DFT results

At the OFR2 level, Hf3SSe2Te3 (P3m1) (+1.6% biaxial strain in the (0001) plane) shows a density of states within about 0.2 eV of the Fermi level of 0.173 states/eV per atom. At the PBEsol+SOC level, hexagonal Na2Zn2GeSn (P-6m2) (remark: doubtful) shows a density of states within about 0.2 eV of the Fermi level of 0.358 states/eV per atom. At the PBEsol level, orthorhombic CuSrSe2 (Cmcm) (on the lattice of SrCuS2) shows a density of states within about 0.2 eV of the Fermi level of 0.129 states/eV per atom. At the revTPSS level, monoclinic NbTaAs2 (Cm) shows a density of states within about 0.2 eV of the Fermi level of 0.522 states/eV per atom.